Computed values

## bcc indium, (111) facet, slab thickness = 15.1 Å
r2SCAN results
work function: 3.98 eV
lab value: In (phase not stated): work function 4.12 eV (polycrystal or average over low-index faces)

## CdMgMoWO8 in P2
PBE results
energy of mixing from CdMgW2O8 and CdMgMo2O8 in the P2 structure: 2.027 meV/atom

## Co2Ni2Cu in R-3m
MACE-MPA-0 (machine-learned potential) results
remark: without LO-TO splitting
top optical phonon: 270 cm-1

## ZnHgS2 in P-4m2
PBEsol results
calculated band gap: 0.48 eV